{"compound": "iodine dioxide (IO₂)", "space_group": "P2₁/c, no. 14", "method": "DFT-r2SCAN", "volumetric mass density [g/cm³]": 5.27, "decomposition energy ΔE_d (compound minus competing phases) [meV atom⁻¹]": 20, "E_coh per atom [eV per atom]": 2.50, "experimental value": "density 4.97 g/cm³"}
{"compound": "Fe8 Pt1", "space_group": "R-3, no. 148", "method": "DFT-r2SCAN", "volumetric mass density [g/cm³]": 9.71, "decomposition energy ΔE_d (compound minus competing phases) [meV atom⁻¹]": -12, "E_coh per atom [eV per atom]": 4.90, "N(E_F) [per eV per atom]": 0.49}
{"compound": "chalcopyrite copper gallium sulfide", "method": "DFT-HSE06", "theoretical E_gap [eV]": 2.15, "experimental value": "band gap 2.38 eV (chalcopyrite, 298 K)"}
{"compound": "Cs1 Ga27 Ge25 Te26", "space_group": "R3, no. 146", "method": "r2SCAN+rVV10", "volumetric mass density [g/cm³]": 4.82, "decomposition energy ΔE_d (compound minus competing phases) [meV atom⁻¹]": 22, "E_coh per atom [eV per atom]": 3.44}
{"compound": "O3 Pb2 Rb2", "space_group": "P4₂/nnm, no. 134", "method": "r2SCAN+rVV10", "volumetric mass density [g/cm³]": 6.33, "decomposition energy ΔE_d (compound minus competing phases) [meV atom⁻¹]": 16, "E_coh per atom [eV per atom]": 3.76}
{"compound": "Fe1 Mn1 O4 Y1", "space_group": "C2/m, no. 12", "method": "DFT-r2SCAN", "formation enthalpy [eV per atom]": -2.55}
{"compound": "Al1 Na1 O6 Pt2", "space_group": "Cmcm, no. 63", "method": "r2SCAN+rVV10", "bulk modulus B [GPa]": 72}
{"compound": "cesium nickel bromide (CsNiBr₃)", "space_group": "P6₃/mmc, no. 194", "method": "r2SCAN+rVV10", "volumetric mass density [g/cm³]": 4.82, "decomposition energy ΔE_d (compound minus competing phases) [meV atom⁻¹]": -44, "E_coh per atom [eV per atom]": 3.31}
{"compound": "I5 Mn1 Na1 Zn1", "space_group": "R3, no. 146", "method": "DFT-r2SCAN", "net magnetization [μB/atom]": 0.00}
{"compound": "Be2 Cs2 O3", "space_group": "P2₁/c, no. 14", "method": "DFT-r2SCAN", "net magnetization [μB/atom]": 0.00}
{"compound": "Sr2LuTa3O11", "space_group": "R-3c", "method": "DFT-HSE06", "formation enthalpy [eV per atom]": -3.19}
{"compound": "Bi1 O6 Rb2 Ta1", "space_group": "R-3m, no. 166", "method": "DFT-r2SCAN", "volume [Å³/atom]": 14.0}